crystal & system & theory & remark & result \\
\hline
non-crystalline In–Ga–Zn oxide with [In]:[Ga]:[Zn] = 1:3:2 & O atom (bonded to 2 Ga and 1 Zn; to 1 In, 2 Ga and 1 Zn without the defect; 2.36 Å from the defect) at an O vacancy holding two H (charge 0; as two H on metals; the missing O was bonded to 2 In, 1 Ga and 1 Zn; nearest metals In at 1.6 Å, Ga at 1.8 Å, Zn at 2.7 Å, In at 3.3 Å and Ga at 3.8 Å) & HSE06 on r2SCAN geometries & such values missed their lab check; a learned potential made the glass; the structure isn't a minimum in HSE06; includes a lasting rearrangement of the glass & ¹⁷O quadrupolar coupling constant C_Q 4.51 MHz \\
melt-quenched amorphous InGaZnO₄ (quench rate 270 K/ps) & O atom (bonded to 1 In, 1 Ga and 1 Zn; 3.52 Å from the defect) at interstitial H (charge -1; as H on metal; nearest metals Zn at 1.7 Å, In at 1.8 Å, Ga at 2.5 Å, Zn at 3.3 Å and Zn at 3.3 Å) & HSE06 on r2SCAN geometries & such values missed their lab check; a learned potential made the glass; usually not the lowest form at this charge & ¹⁷O quadrupolar coupling constant C_Q 4.09 MHz \\
non-crystalline In–Ga–Zn oxide with [In]:[Ga]:[Zn] = 5:1:6 & O atom (bonded to 2 Ga and 1 Zn at 1.83 to 1.95 Å), defect-free, melt-quenched sample 2 & LAK on r2SCAN geometries & such values missed their lab check; a learned potential made the glass & ¹⁷O quadrupolar coupling constant C_Q 4.56 MHz \\
amorphous oxide of In and Ga in the atomic ratio 1:1 & O atom (neighbours Ga at 1.89 Å (which has 4 O), In at 2.08 Å (4 O), In at 2.18 Å (5 O); 2.12 Å from the defect) at an O vacancy (charge +2; the missing O was bonded to 2 In and 1 Ga; nearest metals In at 2.2 Å, In at 2.4 Å, Ga at 2.8 Å, Ga at 3.1 Å and Ga at 3.4 Å) & HSE06 on r2SCAN geometries & such values missed their lab check; a learned potential made the glass; includes a lasting rearrangement of the glass & ¹⁷O quadrupolar coupling constant C_Q 5.80 MHz; ηQ 0.60 \\
non-crystalline In–Ga–Zn oxide with [In]:[Ga]:[Zn] = 1:2:1 & O atom (bonded to 1 In, 1 Ga and 1 Zn at 1.82 to 2.12 Å), defect-free, melt-quenched sample 1 & LAK on r2SCAN geometries & such values missed their lab check; a learned potential made the glass & ¹⁷O quadrupolar coupling constant C_Q 4.30 MHz \\
non-crystalline In–Ga–Zn oxide with [In]:[Ga]:[Zn] = 2:3:1 & O atom (bonded to 2 Ga and 2 Zn at 1.90 to 2.15 Å), defect-free, melt-quenched sample 2 & HSE06 on r2SCAN geometries & such values missed their lab check; a learned potential made the glass & ¹⁷O quadrupolar coupling constant C_Q -2.39 MHz \\
amorphous In-Ga-Zn oxide (In:Ga:Zn = 3:1:2) & O atom (bonded to 2 In and 2 Zn; to 1 In and 2 Zn without the defect; 3.00 Å from the defect) at interstitial H (charge -1; as H on metal; nearest metals Ga at 1.6 Å, Zn at 2.1 Å, In at 3.1 Å, Zn at 3.2 Å and In at 3.3 Å) & LAK on r2SCAN geometries & such values missed their lab check; a learned potential made the glass; usually not the lowest form at this charge; includes a lasting rearrangement of the glass & ¹⁷O quadrupolar coupling constant C_Q 1.42 MHz \\
amorphous In-Ga-Zn oxide (In:Ga:Zn = 2:1:1) & O atom (bonded to 2 In and 2 Ga at 1.86 to 2.24 Å), defect-free, quenched sample 1 & DFT-r2SCAN & such values missed their lab check; a learned potential made the glass & ¹⁷O quadrupolar coupling constant C_Q 2.81 MHz; ηQ 0.42 \\
non-crystalline In–Ga–Zn oxide with [In]:[Ga]:[Zn] = 1:1:2 & O atom (bonded to 3 In; to 3 In and 1 Zn without the defect; 2.02 Å from the defect) at an O vacancy (charge +2; the missing O was bonded to 2 In and 2 Zn; nearest metals In at 2.0 Å, Zn at 2.4 Å, In at 2.5 Å, Zn at 3.2 Å and Zn at 3.3 Å) & LAK on r2SCAN geometries & such values missed their lab check; a learned potential made the glass; includes a lasting rearrangement of the glass & ¹⁷O quadrupolar coupling constant C_Q 5.44 MHz \\
amorphous oxide of In and Zn in the atomic ratio 1:1 & O atom (bonded to 3 In and 1 Zn at 1.96 to 2.59 Å), defect-free, melt-quenched sample 2 & DFT-r2SCAN & such values missed their lab check; a learned potential made the glass; the sign means little, as η is near 1 & ¹⁷O quadrupolar coupling constant C_Q 2.47 MHz; ηQ 0.92 \\
amorphous In-Ga oxide (In:Ga = 2:1) & O atom (bonded to 3 In at 2.02 to 2.14 Å), defect-free, quenched sample 2 & DFT-r2SCAN & such values missed their lab check; a learned potential made the glass & ¹⁷O quadrupolar coupling constant C_Q 6.22 MHz; ηQ 0.20 \\
non-crystalline In–Ga–Zn oxide with [In]:[Ga]:[Zn] = 2:2:1 & O atom (bonded to 3 In and 1 Ga at 1.88 to 2.48 Å), defect-free, melt-quenched sample 3 & DFT-r2SCAN & such values missed their lab check; a learned potential made the glass & ¹⁷O quadrupolar coupling constant C_Q 3.07 MHz; ηQ 0.83 \\